Computed values

Ni₂CuAl₂ in C2/c, no. 15
functional: DFT (r2SCAN)
formation enthalpy: -0.43 eV/atom

Y₃Rh₇Pt₂ in R3̄m, no. 166
functional: DFT (r2SCAN)
formation enthalpy: -0.70 eV/atom